{"formula": "AlAsS2Se2", "sg": "No. 81", "case": "substitutional Si impurity at the As site (SiAs), sublattice concentration 1/4", "xc": "PBE+D3(BJ)", "calculated widest gap near the Fermi level [eV]": 1.127, "calculated gap between filled and empty levels [eV]": 0.000}
{"formula": "O6Si2Sn", "sg": "No. 5", "xc": "DFT-PBE", "calculated widest gap near the Fermi level [eV]": 3.276, "calculated gap between filled and empty levels [eV]": 3.276}
{"formula": "Sn3GeO8", "sg": "Immm", "case": "Ta substituting for Sn (site 2 of 2), 1 in 6", "xc": "DFT (LDA)", "calculated widest gap near the Fermi level [eV]": 0.617, "calculated gap between filled and empty levels [eV]": 0.000}
{"formula": "K2ZrO3", "sg": "Pnma", "case": "Rb substituting for K, 1 in 8", "xc": "DFT-PBEsol", "calculated widest gap near the Fermi level [eV]": 3.736, "calculated gap between filled and empty levels [eV]": 3.736}
{"formula": "Hf2O8TiZr", "sg": "No. 121", "xc": "DFT-PBE", "calculated widest gap near the Fermi level [eV]": 3.374, "calculated gap between filled and empty levels [eV]": 3.374}
{"formula": "ordered ZnS0.5Se0.5", "sg": "No. 160", "case": "substitutional P impurity at the S site (PS), 14.3% P substitution", "xc": "DFT (LDA)", "calculated widest gap near the Fermi level [eV]": 1.419, "calculated gap between filled and empty levels [eV]": 0.000}
{"formula": "Ge4SSe2Te", "sg": "No. 6", "case": "substitutional Sb impurity at the Se site (SbSe) (site 1 of 2), sublattice concentration 1/8", "xc": "rVV10", "calculated widest gap near the Fermi level [eV]": 0.531, "calculated gap between filled and empty levels [eV]": 0.000}
{"formula": "ordered Sn0.2Si0.8C", "sg": "No. 156", "xc": "PBE+D3", "calculated widest gap near the Fermi level [eV]": 1.006, "calculated gap between filled and empty levels [eV]": 1.006}
{"formula": "Rb2TeS", "sg": "P3", "case": "Br substituting for Te (site 3 of 3), 1 in 9", "xc": "DFT-PBE", "calculated widest gap near the Fermi level [eV]": 0.954, "calculated gap between filled and empty levels [eV]": 0.000}
{"formula": "paradamite (AsHO5Zn2)", "case": "substitutional Si impurity at the As site (SiAs), sublattice concentration 1/4", "xc": "PW91", "calculated widest gap near the Fermi level [eV]": 2.765, "calculated gap between filled and empty levels [eV]": 0.000}
{"formula": "willemite-II trisilicon tetranitride", "case": "substitutional Se impurity at the N site (SeN), sublattice concentration 1/16", "lab value": "undoped Si3N4 (amorphous): band gap = 5.0 eV (298 K)", "xc": "DFT-HSE06", "calculated widest gap near the Fermi level [eV]": 3.188, "calculated gap between filled and empty levels [eV]": 0.000}
{"formula": "Ga5AlAs6", "sg": "Cm", "xc": "revTPSS", "calculated widest gap near the Fermi level [eV]": 0.527, "calculated gap between filled and empty levels [eV]": 0.527}